1. Heusler Co2FeSi: phonons alone in PBEsol, with the spins held in order, at 300 K phonon-limited electron mean free path at room temperature 17.1 nm, intrinsic (phonon-limited) resistivity ρ at room temperature 7.02 μΩ·cm
2. tetragonal In3Sn (P4/mmm, #123): r²SCAN volume 26.5 Å3/atom
3. PdGaSi (F-43m): DFT-LDA volume 16.0 Å3/atom
4. rhombohedral N4SSc5 (R-3m, #166): phonons alone in PBEsol, at 300 K electron λ_mfp(300 K) 10.0 nm
5. orthorhombic AlPSe4 (I222, #23): HSE calculated smallest direct gap 2.40 eV
6. tetragonal Al3Li (I4/mmm, #139): r²SCAN width of the energy window where the principal components of Re ε differ in sign 0.00 eV, C* value in CIELAB colour space 3, lightness L* 91, a* -2, b* (yellowness/blueness) -3, minimum plasma energy over polarizations 8.34 eV
7. hexagonal CaNi2Zn3 (P6/mmm, #191): r²SCAN ρ 6.37 g/cc, signed distance to the hull of all other phases (positive above) 19 meV per atom, cohesive energy per atom 2.93 eV per atom, Fermi-level density of states 0.46 per eV per atom
8. hexagonal SbSr (P63/mmc, #194): r²SCAN formation energy -1.17 eV per atom
9. orthorhombic GeO4Ti (Cmcm, #63): HSE calculated Eg 3.11 eV
10. hexagonal B3O6Y (P-6m2, #187): r²SCAN volume 15.8 Å3/atom
11. AgSbP2S6 (R-3): r²SCAN ρ 3.37 g/cc, signed distance to the hull of all other phases (positive above) 5 meV per atom, cohesive energy per atom 3.28 eV per atom
12. trigonal KMo2O8Sc (P-3m1, #164): r²SCAN volume 17.4 Å3/atom